DFT results

Formula & Space group & System & Method & Remark & Result \\
\hline
Na2FI & R-3m & - & DFT (PBEsol) & - & ⟨ε∞⟩ 3.038 \\
BaMn2As2 & I4/mmm & at 20 GPa & PET-OMat-S (machine-learned potential) & - & V/N 17.0 Å³/atom \\
tantalum niobium vanadium oxide TaNb2VO10 & Pm & under 4.5 GPa pressure & DFT (r2SCAN) & - & V/N 12.3 Å³/atom \\
mercury copper tantalum oxide HgCuTa2O6 & R32 & - & MACE-MPA-0 (machine-learned potential) & - & V/N 12.3 Å³/atom \\
Ga4In4Se6TeS & Amm2 & - & DFT (PBE) & - & V/N 27.0 Å³/atom \\
zirconium iron germanide Zr2Fe3Ge & P6_3/mmc & biaxial ε∥ = -1.2%, (0001) plane & DFT (LDA) & - & total magnetic moment per atom 0.59 μ_B/atom \\
lead hafnium titanium oxide Pb2HfTiO6 & Pmm2 & biaxial ε∥ = -1.2%, (100) plane & DFT (PBE) & - & cell parameter a 4.097 Å; b lattice parameter 7.919 Å; lattice constant c 4.245 Å; D_calc 8.883 g cm⁻³; average nearest-neighbor distance 2.050 Å; shortest O–neighbor distance in the first coordination shell 1.764 Å \\
intermetallic CaCu5 & P6/mmm & biaxial ε∥ = +0.5%, (11-20) plane & DFT (PBEsol) & doubtful & average in-plane normal stress (+ tensile, − compressive) 0.952 GPa \\
Ta2CS & Amm2 & - & DFT (PBEsol) & doubtful: the average over energy may be far from the value at the Fermi level itself, and can even change the other way & density of states within about 0.4 eV of the Fermi energy 0.340 states/eV per atom \\
intermetallic RuRhCo2Al4 & Pmm2 & ε_[001] = +1%, uniaxial & DFT (PBEsol) & - & calculated electronic band gap 0.00 eV \\
In2KCAs & P4mm & cell parameters taken from KIn2CP & WC & doubtful & density of states within about 0.2 eV of the Fermi energy 0.169 states/eV per atom \\
GeSi11 & C222 & - & DFT (r2SCAN) & - & density of states within about 0.4 eV of the Fermi energy 0.333 states/eV per atom \\
magnesium iridium oxide MgIr2O4 & Fd-3m & biaxial ε∥ = +2%, (001) plane & PET-OMAD-S (machine-learned potential) & without LO-TO splitting & maximum zone-center phonon frequency (no LO-TO splitting) 589 cm⁻¹ \\
HgCd2S2Se & P3m1 & -2.4% biaxial strain in the (0001) plane & hybrid DFT (HSE06) & - & calculated min. direct gap 1.145 eV \\
Ba6MnBi5 & Pmmn & - & DFT (PBE) & - & cell parameter a 4.922 Å; b lattice parameter 15.67 Å; lattice constant c 13.20 Å \\
Nb2BiSbS4 & P-3m1 & biaxial ε∥ = -0.5%, (0001) plane & PET-OMat-S (machine-learned potential) & - & V/N 21.5 Å³/atom \\